With r2SCAN+D3(BJ), we obtain for BiSF (P3m1, no. 156) a volume of 20.2 Å³/atom.